Task: estimate the DFT-PBEsol result for monoclinic SnGe$_{3}$ [No. 12].
Answer: minimum interatomic distance excluding H atoms 2.481 Å